{"formula": "a Ga vacancy near the interface of pseudomorphic Al0.5Ga0.5N on GaN(0001)", "case": "1.6 Å into the Al0.5Ga0.5N from interface 1, the Ga face, (0001), of GaN against Al0.5Ga0.5N, at a site bonded to 4 N, Fermi level at the VBM of GaN, against α-Ga", "xc": "r²SCAN", "remark": "one site in one model; not checked against measurements", "formation energy of the 0 charge state [eV]": 7.36, "formation energy of the -1 charge state [eV]": 8.25, "formation energy of the -2 charge state [eV]": 9.54, "formation energy of the -3 charge state [eV]": 11.21}